monoclinic NaAgFeBr$_{4}$ (space group P2/m) by LAK (remark: doubtful: it includes the strain energy of another functional's geometry) → Ag$_{2}$FeBr$_{4}$–Na$_{2}$FeBr$_{4}$ mixing energy (Cmmm endmembers as reference) 4.656 meV/atom